Computed values

With r2SCAN, we obtain for the (10-10) surface of Hf6Sn2Ge (P-62m) (19.6 Å film) a workfunction of 4.0 eV.
With PBEsol, we obtain for the (110) surface of HfTaAg (P4/nmm) (14.4 Å film) a workfunction of 4.5 eV.
Calculations on ScNbCo₄ intermetallic (No. 216) with SOGGA11 yield an electronic density of states near the Fermi level (within about 0.4 eV) of 1.323 states/eV per atom.
With MACE-MPA-0 (machine-learned potential), we obtain for Be4Si3GeP2Sb2As4 (P1) an average volume per atom of 20 A^3/atom.
With SevenNet-0 (machine-learned potential), we obtain for the (112̄0) surface plane of GdCd₂ intermetallic (No. 191) (film thickness 9.8 Å) an E_surf of 0.6 J/m2.
Calculations on a (112̄0)-cut slab of Sc₄PdZnGa₂ intermetallic (thickness ≈ 9 Å, indexed as {110} in the underlying cubic cell, Sn substituted for the outermost Ga) with HSE06 (remark: doubtful: this k-mesh is coarse for a metal) yield a workfunction of 4.1 eV.
With HSE06, we obtain for a neutral In vacancy (site 4 of 4) in In4GaAl3N8 (Cm) (32-atom cell) (remark: doubtful: the moment doesn't fit the electron count, so bands are partly filled on this k-mesh) a calculated energy gap between occupied and unoccupied states of 0.000 eV, a total spin magnetic moment of the cell of 2 Bohr magnetons and a maximum local spin moment of 0.679 Bohr magnetons.
Calculations on the point defect S_{Zn}⁰ in S1 Se3 Zn4 (No. 215) (supercell of 32 atoms) with HSE06 yield an average outward displacement of the defect's nearest neighbors of 0.123 Å and a maximum displacement of a host atom from its unrelaxed position of 0.336 Å.
Calculations on Pt substituting for Cu in Rh4CuZnGa2 (P4/mmm) (1 in 4) with PET-OMat-S (machine-learned potential) yield a ΔE_sub of 0.5 eV.
With PBEsol, we obtain for V12AlGaN2 (R-3) a calculated band-gap energy of 0.0 eV.
With optPBE-vdW, we obtain for Sc6 Si1 Te5 (No. 12) (remark: doubtful: it includes the strain energy of another functional's geometry) an E_form of -1.1 eV atom⁻¹.
Calculations on Cd3Zn4S3Te4 (R3m) with PBE0-1/3 yield a calculated maximum gap around the Fermi energy of 1.949 eV and a calculated energy gap between occupied and unoccupied states of 1.949 eV.
Calculations on Cs1 Rb1 S4 Sb2 (No. 5) with vdW-DF-C09 yield a calculated minimum direct band gap of 1.924 eV.
With HSE03, we obtain for the (100) surface plane of calcium gold copper germanide (CaAuCuGe₂) (No. 119) (film thickness 8.5 Å) a workfunction of 4.2 eV.
Calculations on a (110)-cut slab of Zr₂FeIn intermetallic (around 9 Å in thickness, indices relative to the ordered structure's axes, outermost In exchanged for Ga) with PBEsol yield an electronic density of states near the Fermi level (within about 0.2 eV) of 0.753 states/eV per atom.
Calculations on ZnHg2BiI3 (Pm) with HSE06 yield a calculated band-gap energy of 0.2 eV.
With r2SCAN, we obtain for a neutral Ta interstitial in TiTa3O6 (R-3) (40-atom cell) a maximum displacement of a host atom from its unrelaxed position of 2.525 Å.
Calculations on the Hg2 S2 Te3 Zn3(010) surface (No. 44) (film thickness 4.2 Å) with PBEsol yield a conduction band minimum below the vacuum level of 3.7 eV.
Calculations on the point defect Se_{Hg} in cinnabar (mercury sulfide) (site fraction 1/12) with r²SCAN+rVV10 yield a unit-cell edge length c of 9.760 Å, a mean dopant–neighbour distance over the 2 closest atoms of 2.196 Å and an atomic volume change ΔΩ/Ω_0 of 4.736 %.
With HSEsol, we obtain for the (112̄0) surface plane of strontium palladium copper arsenide (Sr₂PdCuAs₂) (No. 187) (film thickness 8.4 Å) (remark: doubtful: it includes the strain energy of another functional's geometry) an E_surf of 1.0 J/m2.
With PBEsol, we obtain for Ge1 Mn12 Si3 (No. 221) (remark: doubtful) a bulk modulus B of 222 GPa.
With PBEsol, we obtain for Co2 Ga2 Ir1 Mn2 Ni1 (No. 115) a calculated band-gap energy of 0.0 eV.
With HSE06, we obtain for the C4 Hf5 N1(110) surface (No. 12) (film thickness 12.3 Å) (remark: doubtful: it includes the strain energy of another functional's geometry) an E_surf of 3.8 J/m2.
With HISS, we obtain for La₂Fe₃ intermetallic (No. 164) an electronic density of states near the Fermi level (within about 0.2 eV) of 0.664 states/eV per atom, an electron spin polarization in an energy window around E_F of -32.18 % and a maximum local spin moment of 2.788 Bohr magnetons.